{"formula": "β-Ga2O3", "sg": "C2/m", "case": "F on O's site next to N on O's site, charge 0, on the O site with 3 Ga at 1.84 to 1.94 Å and the O site with 4 Ga at 1.87 to 2.07 Å, atom: Ga with 5 O at 1.96 to 2.14 Å and 1 N at 1.97 Å, 2.0 Å from the defect", "xc": "r2SCAN ΔSCF", "remark": "such values missed their lab check, which had only other elements", "Ga 2p BE shift referenced to the same crystallographic site in the pristine host [eV]": -0.39, "Ga 2p BE shift referenced to the mean over Ga sites in the pristine host [eV]": -0.44, "Ga 2p initial-state CLS vs. the equivalent site in defect-free bulk [eV]": -0.28, "screening contribution to the Ga 2p binding-energy shift with respect to the corresponding site in the pristine crystal [eV]": -0.11}
{"formula": "α-Al₂O₃", "case": "Ga–H complex (Ga_Al–Hᵢ), charge -1, atom: Ga with 1 H at 1.58 Å and 6 O at 1.95 to 2.22 Å, part of the defect", "xc": "HSE06 ΔSCF on r2SCAN geometries", "remark": "such values missed their lab check, which had only other elements", "Ga 2p core-level shift with respect to Ga_Al in the 0 charge state [eV]": -0.85}
{"formula": "SiO₂/GaN stack with interfaces on the polar GaN faces", "case": "Ga atom (bonded to 1 H at 1.54 Å and 3 O at 1.87 to 1.92 Å; bonded to the added H; 2.2 Å into the amorphous SiO2 from the interface at the N face (000-1) of GaN) at interstitial H (charge -1; 3.7 Å into the amorphous SiO2 from the interface at the N face (000-1) of GaN) in a stack", "xc": "HSE06 ΔSCF", "remark": "atoms' shifts narrowly missed their lab check; one small model of the interface; not converged with the cell's size", "Ga 2p core-level shift relative to the same atom in the defect-free structure [eV]": -1.19}
{"formula": "amorphous oxide with a metal composition of In:Ga:Zn = 1:3:6", "case": "Ga atom (with a share of the trapped electrons; neighbours O at 1.85, 1.94 and 1.97 Å; nearest metal Ga at 2.58 Å; 1.32 Å from the defect) at an O vacancy (charge 0; the missing O was bonded to 2 Ga and 1 Zn; nearest metals Ga at 1.3 Å, Ga at 1.3 Å, Zn at 3.0 Å, Zn at 3.0 Å and Zn at 3.5 Å)", "xc": "r2SCAN ΔSCF", "remark": "not checked against measurements; a learned potential made the glass; includes a lasting rearrangement of the glass", "Ga 2p XPS binding energy shift vs. the mean over Ga atoms in the defect-free film [eV]": -0.44}
{"formula": "InGaZnO₄ (amorphous, low density, 5.53 g/cm³)", "case": "Ga atom (with a share of the trapped electrons; neighbours O at 1.86, 1.91 and 1.91 Å; nearest metal Zn at 2.49 Å; 1.87 Å from the defect) at an O vacancy (charge 0; the missing O was bonded to 1 Ga and 2 Zn; nearest metals Zn at 1.7 Å, Ga at 1.9 Å, Zn at 2.5 Å, Zn at 3.3 Å and Ga at 3.8 Å)", "xc": "HSE06 ΔSCF on r2SCAN geometries", "remark": "not checked against measurements; a learned potential made the glass; it may ionize in a larger cell", "Ga 2p XPS binding energy shift vs. the mean over Ga atoms in the defect-free film [eV]": -1.35}
{"formula": "GaN", "case": "As–Ga complex (As_N–Gaᵢ), charge +3, atom: Ga with 3 N at 1.96 to 1.98 Å, 6 Ga at 2.45 to 2.62 Å and 1 As at 2.46 Å, part of the defect", "xc": "r2SCAN ΔSCF", "remark": "such values missed their lab check, which had only other elements", "ΔBE(Ga 2p) vs. defect-free bulk [eV]": 2.57, "initial-state term of ΔEB(Ga 2p) (defective minus perfect crystal) [eV]": 3.00, "ΔEB(Ga 2p) due to final-state effects (vs. the pristine host) [eV]": -0.43}
{"formula": "amorphous Ga-Zn oxide (Ga:Zn = 1:1)", "case": "Ga atom (with a share of the trapped electrons; neighbours O at 1.93, 1.94 and 1.95 Å; nearest metal Zn at 2.51 Å; 1.57 Å from the defect) at an O vacancy (charge 0; the missing O was bonded to 2 Ga and 1 Zn; nearest metals Zn at 1.6 Å, Ga at 1.6 Å, Ga at 2.7 Å, Zn at 3.7 Å and Ga at 3.7 Å)", "xc": "HSE06 ΔSCF on r2SCAN geometries", "remark": "not checked against measurements; a learned potential made the glass", "Ga 2p XPS binding energy shift vs. the mean over Ga atoms in the defect-free film [eV]": -0.56}
{"formula": "In-Ga-O in the amorphous phase (In:Ga at. ratio 2:1)", "case": "Ga atom (with a share of the trapped electrons; neighbours O at 1.84, 1.90 and 1.96 Å; nearest metal In at 2.68 Å; 4.01 Å from the defect) at interstitial H (charge -1; as a hydroxyl; nearest metals In at 2.5 Å, Ga at 2.5 Å, In at 2.6 Å, In at 2.6 Å and In at 2.9 Å)", "xc": "r2SCAN ΔSCF", "remark": "not checked against measurements; a learned potential made the glass; it may ionize in a larger cell; metals trap two of the electrons, and in HSE06 such forms are almost never as stable as charge +1; includes a lasting rearrangement of the glass; without the cell's charged background, about 0.2 eV higher per unit of positive charge", "Ga 2p XPS binding energy shift vs. the mean over Ga atoms in the defect-free film [eV]": -0.53}
{"formula": "Ga-Zn-O in the amorphous phase (Ga:Zn at. ratio 2:1)", "case": "Ga atom (neighbours O at 1.79, 1.84 and 1.85 Å; H at 1.60 Å; nearest metal Ga at 2.83 Å; 1.6 Å from the defect) at interstitial H (charge -1; as H on metal; nearest metals Ga at 1.6 Å, Zn at 1.8 Å, Ga at 2.9 Å, Ga at 3.2 Å and Zn at 3.2 Å)", "xc": "r2SCAN ΔSCF", "remark": "not checked against measurements; a learned potential made the glass; usually not the lowest form at this charge; includes a lasting rearrangement of the glass; without the cell's charged background, about 0.2 eV higher per unit of positive charge", "Ga 2p XPS binding energy shift vs. the mean over Ga atoms in the defect-free film [eV]": 0.16}
{"formula": "In-Ga-O in the amorphous phase (In:Ga at. ratio 1:5)", "case": "Ga atom (neighbours O at 1.94, 1.94, 1.98, 1.98 and 2.00 Å; nearest metal Ga at 2.91 Å; 2.5 Å from the defect) at an O vacancy (charge +2; the missing O was bonded to 3 Ga; nearest metals Ga at 2.0 Å, Ga at 2.1 Å, Ga at 2.5 Å, In at 3.0 Å and Ga at 3.3 Å)", "xc": "LAK ΔSCF on r2SCAN geometries", "remark": "not checked against measurements; a learned potential made the glass; without the cell's charged background, about 0.2 eV higher per unit of positive charge", "Ga 2p XPS binding energy shift vs. the mean over Ga atoms in the defect-free film [eV]": 0.75}
{"formula": "pseudomorphic Al0.25Ga0.75N on GaN(0001)", "case": "Ga atom (bonded to 4 N at 1.89 to 2.32 Å and 1 H at 1.94 Å; bonded to the added H; 6.0 Å into the Al0.25Ga0.75N from the interface at the Ga face (0001) of GaN) at interstitial H (charge +1; 4.9 Å into the Al0.25Ga0.75N from the interface at the N face (000-1) of GaN) in a stack", "xc": "PBEsol ΔSCF on HSE06 geometries", "remark": "atoms' shifts narrowly missed their lab check; one small model of the interface; the alloy is an ordered stand-in; includes this model's interface dipole", "Ga 2p XPS chemical shift relative to the average binding energy inside defect-free GaN [eV]": 1.11, "Ga 2p initial-state shift with respect to the average binding energy in the interior of the GaN without the defect [eV]": 1.22, "Ga 2p core-level shift due to final-state screening, measured from the interior average of the GaN with the defect absent [eV]": -0.11}
{"formula": "amorphous Al2O3 on amorphous InGaZnO4", "case": "Ga atom (bonded to 3 O at 1.78 to 1.95 Å and 1 N at 1.93 Å; bonded to the added N; 4.1 Å into the amorphous InGaZnO4 from the interface) at an O vacancy with added N (charge +2; spin moment 1 μB; 2.6 Å into the amorphous InGaZnO4 from the interface) in a stack", "xc": "r2SCAN ΔSCF on HSE06 geometries", "remark": "atoms' shifts narrowly missed their lab check; one small model of the interface; the mean of any spin-split line; includes a wider rearrangement of the stack; atoms move off their sites", "EB − ⟨EB⟩ for Ga 2p (average taken inside the amorphous InGaZnO₄ without the defect) [eV]": 0.23}
{"formula": "amorphous oxide with a metal composition of In:Ga:Zn = 1:2:1", "case": "Ga atom (with a share of the trapped electrons; neighbours O at 1.89, 1.94, 1.95 and 2.07 Å; nearest metal In at 2.75 Å; 1.75 Å from the defect) at an O vacancy (charge 0; the missing O was bonded to 1 In and 2 Ga; nearest metals In at 1.6 Å, Ga at 1.7 Å, Ga at 2.1 Å, Ga at 3.5 Å and Ga at 3.7 Å)", "xc": "HSE06 ΔSCF on r2SCAN geometries", "remark": "not checked against measurements; a learned potential made the glass", "Ga 2p XPS binding energy shift vs. the mean over Ga atoms in the defect-free film [eV]": -0.44}
{"formula": "Al2O3 on Al0.25Ga0.75N(0001)", "case": "Ga atom (bonded to 3 N at 1.97 to 2.01 Å; 1.9 Å from the defect's centre; 5.9 Å into the Al0.25Ga0.75N from the interface at the Ga face (0001) of Al0.25Ga0.75N) at an N vacancy (charge 0; spin moment 1 μB; 6.1 Å into the Al0.25Ga0.75N from the interface at the N face (000-1) of Al0.25Ga0.75N) in a stack", "xc": "PBEsol ΔSCF on HSE06 geometries", "remark": "atoms' shifts narrowly missed their lab check; one small model of the interface; the glass has partly ordered; the mean of any spin-split line", "Ga 2p XPS chemical shift relative to the average binding energy inside defect-free Al₀.₂₅Ga₀.₇₅N [eV]": -0.39}
{"formula": "amorphous In-Ga oxide (In:Ga = 1:1)", "case": "Ga atom (neighbours O at 1.80, 1.86 and 1.89 Å; H at 1.62 Å; nearest metal Ga at 2.83 Å; 1.62 Å from the defect) at an O vacancy holding one H (charge -1; as H on metal; the missing O was bonded to 1 In and 2 Ga; nearest metals Ga at 1.9 Å, Ga at 2.0 Å, In at 2.2 Å, In at 3.1 Å and Ga at 3.2 Å)", "xc": "r2SCAN ΔSCF", "remark": "not checked against measurements; a learned potential made the glass; it may ionize in a larger cell; metals trap two of the electrons, and in HSE06 such forms are almost never as stable as charge +1; without the cell's charged background, about 0.2 eV higher per unit of positive charge", "Ga 2p XPS binding energy shift vs. the mean over Ga atoms in the defect-free film [eV]": -0.10}
{"formula": "amorphous oxide with a metal composition of In:Ga:Zn = 1:3:2", "case": "Ga atom (with a share of the trapped electrons; neighbours O at 1.87, 1.88 and 1.97 Å; nearest metal Ga at 2.47 Å; 1.71 Å from the defect) at an O vacancy (charge 0; the missing O was bonded to 3 Ga; nearest metals Ga at 1.4 Å, Ga at 1.7 Å, Ga at 2.1 Å, Ga at 3.5 Å and Ga at 3.5 Å)", "xc": "HSE06 ΔSCF on r2SCAN geometries", "remark": "not checked against measurements; a learned potential made the glass", "Ga 2p XPS binding energy shift vs. the mean over Ga atoms in the defect-free film [eV]": -0.63}
{"formula": "amorphous In-Ga-Zn oxide (In:Ga:Zn = 1:1:2)", "case": "Ga atom (neighbours O at 1.79, 1.84, 1.92 and 1.95 Å; nearest metal Zn at 2.73 Å; 2.45 Å from the defect) at interstitial H (charge +1; as a hydroxyl; nearest metals Ga at 2.5 Å, Zn at 2.6 Å, Zn at 2.6 Å, Ga at 2.7 Å and In at 2.7 Å)", "xc": "LAK ΔSCF on r2SCAN geometries", "remark": "not checked against measurements; a learned potential made the glass; without the cell's charged background, about 0.2 eV higher per unit of positive charge", "Ga 2p XPS binding energy shift vs. the mean over Ga atoms in the defect-free film [eV]": 0.14}
{"formula": "amorphous oxide with a metal composition of In:Ga:Zn = 1:1:4", "case": "Ga atom (with a share of the trapped electrons; neighbours O at 2.01, 2.03 and 2.05 Å; nearest metal Zn at 2.62 Å; 1.45 Å from the defect) at an O vacancy (charge 0; the missing O was bonded to 1 In, 1 Ga and 1 Zn; nearest metals Ga at 1.4 Å, Zn at 1.5 Å, In at 2.8 Å, Ga at 3.3 Å and Zn at 3.5 Å)", "xc": "LAK ΔSCF on r2SCAN geometries", "remark": "not checked against measurements; a learned potential made the glass", "Ga 2p XPS binding energy shift vs. the mean over Ga atoms in the defect-free film [eV]": -0.36}
{"formula": "amorphous oxide with a metal composition of In:Ga:Zn = 2:3:1", "case": "Ga atom (with a share of the trapped electrons; neighbours O at 1.83, 1.87 and 1.90 Å; nearest metal Ga at 2.59 Å; 1.48 Å from the defect) at an O vacancy (charge 0; the missing O was bonded to 1 In and 2 Ga; nearest metals Ga at 1.5 Å, Ga at 1.5 Å, In at 2.3 Å, Ga at 2.7 Å and Ga at 3.5 Å)", "xc": "r2SCAN ΔSCF", "remark": "not checked against measurements; a learned potential made the glass", "Ga 2p XPS binding energy shift vs. the mean over Ga atoms in the defect-free film [eV]": -0.38}
{"formula": "GaAs", "case": "N–vacancy complex (N_As–V_As), charge -1, atom: Ga with 1 N at 2.11 Å, 2 As at 2.54 to 2.72 Å and 1 Ga at 2.86 Å, 2.1 Å from the defect", "xc": "HSE06 ΔSCF on r2SCAN geometries", "remark": "such values missed their lab check, which had only other elements; one k-point can split like atoms by about 0.3 eV", "ΔBE(Ga 2p) vs. defect-free bulk [eV]": -0.27}
{"formula": "amorphous In-Ga-Zn oxide (In:Ga:Zn = 4:2:3)", "case": "Ga atom (neighbours O at 1.81, 1.84 and 1.85 Å; H at 1.63 Å; nearest metal Zn at 2.79 Å; 1.63 Å from the defect) at an O vacancy holding one H (charge +1; as H on metal; the missing O was bonded to 1 In, 1 Ga and 1 Zn; nearest metals Ga at 1.8 Å, In at 2.1 Å, Zn at 2.4 Å, In at 3.2 Å and Zn at 3.3 Å)", "xc": "HSE06 ΔSCF on r2SCAN geometries", "remark": "not checked against measurements; a learned potential made the glass; without the cell's charged background, about 0.2 eV higher per unit of positive charge", "Ga 2p XPS binding energy shift vs. the mean over Ga atoms in the defect-free film [eV]": 0.56}
{"formula": "amorphous oxide with a metal composition of In:Ga:Zn = 3:1:2", "case": "Ga atom (neighbours O at 1.83, 1.85 and 1.86 Å; H at 1.60 Å; nearest metal Ga at 3.10 Å; 1.6 Å from the defect) at an O vacancy holding one H (charge +1; as H on metal; the missing O was bonded to 2 In and 1 Ga; nearest metals Ga at 1.8 Å, In at 2.2 Å, In at 2.4 Å, Ga at 3.4 Å and Zn at 3.5 Å)", "xc": "r2SCAN ΔSCF", "remark": "not checked against measurements; a learned potential made the glass; without the cell's charged background, about 0.2 eV higher per unit of positive charge", "Ga 2p XPS binding energy shift vs. the mean over Ga atoms in the defect-free film [eV]": 0.47}
{"formula": "amorphous oxide with a metal composition of In:Ga:Zn = 3:1:1", "case": "Ga atom (neighbours O at 1.82, 1.83, 1.86 and 1.94 Å; nearest metal In at 2.91 Å; 2.67 Å from the defect) at interstitial H (charge +1; as a hydroxyl; nearest metals Zn at 2.4 Å, In at 2.6 Å, Ga at 2.7 Å, In at 3.1 Å and In at 3.1 Å)", "xc": "r2SCAN ΔSCF", "remark": "not checked against measurements; a learned potential made the glass; without the cell's charged background, about 0.2 eV higher per unit of positive charge", "Ga 2p XPS binding energy shift vs. the mean over Ga atoms in the defect-free film [eV]": 0.27}
{"formula": "amorphous HfO2 on amorphous In3GaZn2O8", "case": "Ga atom (bonded to 3 O at 1.85 to 1.98 Å and 1 Zn at 2.48 Å; 5.2 Å from the defect's centre; 1.1 Å into the amorphous In3GaZn2O8 from the interface) at an O vacancy with added H (charge +1; 0.4 Å into the amorphous HfO2 from the interface) in a stack", "xc": "PBEsol ΔSCF on HSE06 geometries", "remark": "atoms' shifts narrowly missed their lab check; one small model of the interface; atoms move off their sites; the passivant doesn't stay bonded at the defect", "Ga 2p core-level shift relative to the same atom in the defect-free structure [eV]": -0.09, "ΔEB^initial(Ga 2p) vs. the same atom without the defect [eV]": 0.46, "final-state (screening) contribution to the Ga 2p binding energy shift relative to the same atom in the defect-free structure [eV]": -0.55}